DFT results

## α-cristobalite SiO2(101) with 4.9 single silanols per nm², band of the rock of CH3 bonded to N (mixed with the antisymmetric N-C stretch of CH3 bonded to N; the 2nd highest in wavenumber of 3 such; 8 modes per cell) at the reacting site after the step O-H* + Mo(NMe2)4 → O-Mo(NMe2)3* + HNMe2, 1.6 nm² cell
GGA-PBEsol results
remark: not checked against measurements; the product may have lower forms
infrared intensity (per cell, field normal to the surface): 34 km/mol